Computed values

AuW3 in No. 223 (-1.6% uniaxial strain parallel to [111]) was studied in r2SCAN+SOC (remark: doubtful), where its density of states within about 0.2 eV of the Fermi energy equals 0.632 states/eV per atom and its strain energy equals 1.036 meV atom⁻¹.
Within LDA, UNiP2 in P4/nmm is found to have a density of states within about 0.2 eV of the Fermi energy of 1.381 states/eV per atom, a spin polarization ratio near the Fermi energy of 59.68 % and a maximum site-projected spin moment of 0.959 μB.
Within r²SCAN, CuRhCa3 in No. 11 (+1.6% equibiaxial strain in (100), other strain components zero) (remark: doubtful) is found to have a density of states within about 0.2 eV of the Fermi energy of 0.353 states/eV per atom.
Within r²SCAN, NbTa2HfC3 in No. 160 is found to have a density of states within about 0.2 eV of the Fermi energy of 0.521 states/eV per atom.
Within rVV10, niobium tetrafluoride in No. 139 is found to have a density of states within about 0.2 eV of the Fermi energy of 0.661 states/eV per atom.
CuLaGe in No. 187 (biaxial ε∥ = +0.75%, (0001) plane) was studied in SCAN, where its density of states within about 0.2 eV of the Fermi energy equals 0.570 states/eV per atom, its average Fermi velocity equals 2.579 10⁵ m/s, its strain energy equals 1.029 meV atom⁻¹ and its mean biaxial stress (tension positive) equals 1.520 GPa.
Within HSE, Cu6Ni in No. 69 is found to have a density of states within about 0.2 eV of the Fermi energy of 0.296 states/eV per atom.
Ba2AsVN4 in P4mm (on the lattice of Ba2SbVN4) was studied in MS2, where its density of states within about 0.2 eV of the Fermi energy equals 0.175 states/eV per atom.
Rh3P2 in No. 115 was studied in r²SCAN, where its density of states within about 0.2 eV of the Fermi energy equals 0.457 states/eV per atom.
Within GGA-PBEsol, Ti2GaC in R3m is found to have a density of states within about 0.2 eV of the Fermi energy of 0.322 states/eV per atom, an average Fermi velocity of 4.468 10⁵ m/s, a Voigt–Reuss–Hill shear modulus of 111.3 GPa, a Young's modulus E in the Hill approximation of 267.3 GPa, an elastic stiffness coefficient c11 of 318.9 GPa and an elastic stiffness coefficient c12 of 75.99 GPa.
Lu3CaSe4 in No. 65 (in the CaLa3Se4 lattice) was studied in WC, where its density of states within about 0.2 eV of the Fermi energy equals 0.549 states/eV per atom.
AlRuNb4C2 in No. 187 was studied in r²SCAN, where its density of states within about 0.2 eV of the Fermi energy equals 0.453 states/eV per atom.
Within optB86b-vdW, In3Pd4La2Si in No. 115 (remark: doubtful) is found to have a density of states within about 0.2 eV of the Fermi energy of 0.605 states/eV per atom.
MoPd6Au2 in C2/m was studied in WC, where its density of states within about 0.2 eV of the Fermi energy equals 0.932 states/eV per atom.
Within r²SCAN, inverse Heusler GaFeTi2 in No. 216 (under uniaxial strain of +2.4% in the [111] direction, other dimensions fixed) is found to have a density of states within about 0.2 eV of the Fermi energy of 1.643 states/eV per atom, an average Fermi velocity of 1.454 10⁵ m/s, a strain energy of 3.965 meV atom⁻¹ and a longitudinal stress in uniaxial tension (+) or compression (−) of 4.369 GPa.
PtTi4Al5 in P4/m (+2.4% uniaxial strain along [001]) was studied in LAK, where its density of states within about 0.2 eV of the Fermi energy equals 0.508 states/eV per atom.